compound & symmetry & theory & result \\
\hline
Ca$_4$Bi$_2$Se$_2$S$_5$ & No. 166 & r²SCAN & density 4.47 g/cm³; energy above competing phases 11 meV/atom \\
SiBO$_3$ & No. 167 & GGA-PBE & density 3.18 g/cm³; energy above competing phases 738 meV/atom; cohesive energy 5.77 eV/atom; states at Fermi level 0.39 per eV per atom \\
BeP2O4F4 & I-4 & r2SCAN+rVV10 & density 1.25 g/cm³; energy above competing phases 10 meV/atom; cohesive energy 5.09 eV/atom \\
BaTiS$_3$ & No. 36 & GGA-PBE & density 3.99 g/cm³; energy above competing phases -7 meV/atom; cohesive energy 4.96 eV/atom; states at Fermi level 0.01 per eV per atom \\